Computed values

r²SCAN+rVV10 predicts that a neutral Te atom on Si's site in H-covered Si(001)-2×1, strained by −3.0% in its plane (cell cross-section 2.22 nm² parallel to the surface) has a mean Te–host bond distance at a ninth-layer site of 2.62 Å and a mean tellurium–host bond length in the top atomic layer without the H on that site of 2.62 Å.

r²SCAN+rVV10 gives a neutral Te atom on As's site in clean β2(2×4) reconstruction of GaAs(001) (cell cross-section 2.55 nm² parallel to the surface) (remark: the reference has a trapped carrier, so it depends on that one's depth) an avg. Te-host bond length (top atomic layer) of 2.71 Å, a mean length of the Te atom's bonds to the host (in the third atomic layer (a fourfold site)) of 2.76 Å, a mean length of the Te atom's bonds to the host (in the third atomic layer (a threefold site next to one anion)) of 2.71 Å, an average Te–host bond length in the fifth layer of 2.73 Å and a mean length of the Te atom's bonds to the host (in the seventh atomic layer) of 2.70 Å.